Calculated properties

Compound	Symmetry	System	Theory	Remark	Result
c-Zr₃N₄	I4̄3d	+2% equibiaxial strain in (001), other strain components zero	r2SCAN meta-GGA	-	energy relative to the unstrained cell 11.23 meV/atom; mean in-plane stress, positive in tension 7.383 GPa
Al₄CaSrO₈	F4̄3m	-	GGA-PBEsol	-	bulk modulus 164 GPa
CdZn₃O₂Se₂	C2	-	GGA-PBEsol	-	formation energy -0.92 eV/atom
YRbSeTe	R3m	-	r2SCAN meta-GGA	-	formation energy -1.85 eV/atom
Sn₅GeSi₃C	Cm	-3% isotropic strain within the (001) plane	rVV10	-	density of states within about 0.2 eV of the Fermi level 0.067 states/eV per atom
RuNb₂	P4/mmm	-	HISS	-	density of states within about 0.4 eV of the Fermi level 0.459 states/eV per atom
Ag₃Pt₅	Cmmm	-	EAM (force field)	without LO-TO splitting	highest zone-center phonon frequency 202 cm-1
Nb₃TaAs₂P₂	Cm	-2.4% isotropic strain within the (001) plane	GGA-PBEsol	-	volume 15.9 Å³/atom